{"compound": "CrCsH3", "space_group": "P63/mmc", "method": "r2SCAN", "heat of formation [eV atom⁻¹]": -0.17}
{"compound": "LaNiO6Te", "space_group": "C2", "method": "r²SCAN+U", "elastic tensor component C44 [GPa]": 58.1, "elastic tensor component C55 [GPa]": 60.5, "elastic tensor component C66 [GPa]": 54.7, "elastic tensor component C15 [GPa]": 20.7, "elastic tensor component C25 [GPa]": -30.9, "elastic tensor component C35 [GPa]": -2.2}
{"compound": "CeRbSe3Sn", "space_group": "P21/m", "method": "r²SCAN+rVV10", "modulus of the Ce atomic spin moment with SO coupling [μB]": 1.00, "total spin mag. moment incl. SO coupling [μB per formula unit]": 0.99}
{"compound": "O2Zr3", "space_group": "R-3c", "method": "r2SCAN", "mean net atomic charge of Zr from Bader analysis [e]": 0.98, "mean net atomic charge of O from Bader analysis [e]": -1.48}
{"compound": "BeGeK2Se4", "space_group": "I-4", "method": "r²SCAN+rVV10 shifted to the HSE06 gap", "refractive index in the long-wavelength limit": 2.34, "clamped-ion dielectric permittivity ε(∞)": 5.47, "refractive index at 589 nm": 2.51, "static electronic birefringence": 0.161, "birefringence at 589 nm": 0.174, "Abbe number V_d": 9.3}
{"compound": "C2Cs3NaO6", "space_group": "P-3m1", "method": "r²SCAN+SOC", "hole-band spin splitting [meV]": 0.00, "valence-band spin-splitting strength α_v [eV Å]": 0.00, "spin splitting of the conduction band [meV]": 0.00, "spin-splitting coefficient α for conduction electrons [eV Å]": 0.00}
{"compound": "Rb2SeSiTe2", "space_group": "C2/m", "method": "HSE06", "calculated energy band gap [eV]": 2.28}
{"compound": "C6H6CaCl2N2O", "space_group": "Pc", "method": "r²SCAN+rVV10", "absolute value of eQV_zz/h at the oxygen nucleus [MHz]": 8.57, "frequency of the uppermost O NQR line [MHz]": 2.44}
{"compound": "CdNi4Y", "space_group": "F-43m", "method": "r2SCAN", "volume [Å³ per atom]": 14.1}
{"compound": "CdPd5", "space_group": "Cmmm", "method": "r2SCAN", "unscreened free-electron (Drude) plasma energy [eV]": 5.01, "lowest principal unscreened plasma frequency [eV]": 4.37, "plasmonic FOM (−Re ε/Im ε) at 633 nm": 0.69, "solar absorptance α_s (opaque) [%]": 30, "luminous transmittance T_lum for a 10 nm thin film [%]": 26, "spectral width of the indefinite-permittivity range [eV]": 0.00}
{"compound": "Ac(OH)Br2", "space_group": "P21/m", "method": "r²SCAN+rVV10", "hole effective mass along the b axis [mₑ]": 1.3, "m_h* along [101] [mₑ]": 1.4, "hole effective mass at 20° from [10−1] [mₑ]": 2.6}
{"compound": "terlinguaite (ClHg2O)", "method": "r²SCAN+rVV10", "average QTAIM atomic volume of Hg [Å3]": 23.6, "average QTAIM atomic volume of O [Å3]": 13.5, "average QTAIM atomic volume of Cl [Å3]": 28.0}
{"compound": "ScZr3", "space_group": "Imm2", "method": "r2SCAN", "G-modulus [GPa]": 47.1, "modulus of elasticity [GPa]": 119, "Poisson ratio": 0.26, "mass per unit volume [g/cc]": 5.60, "bulk modulus (K) [GPa]": 84.4, "universal anisotropy index A^U": 0.04}
{"compound": "Yb5Sn3", "space_group": "P63/mcm", "method": "r2SCAN", "net spin moment [Bohr magnetons per atom]": 0.12}
{"compound": "CuNbPt2", "space_group": "Pmmn", "method": "r2SCAN", "G-modulus [GPa]": 86.9, "modulus of elasticity [GPa]": 233, "Poisson ratio": 0.34, "mass per unit volume [g/cc]": 15.3, "bulk modulus (K) [GPa]": 241, "universal anisotropy index A^U": 0.48}
{"compound": "AsLaNi", "space_group": "I41md", "method": "r2SCAN", "elastic tensor component C11 [GPa]": 168, "elastic tensor component C12 [GPa]": 57.5, "elastic tensor component C13 [GPa]": 75.3, "elastic tensor component C33 [GPa]": 176, "elastic tensor component C44 [GPa]": 38.9, "elastic tensor component C66 [GPa]": 47.1}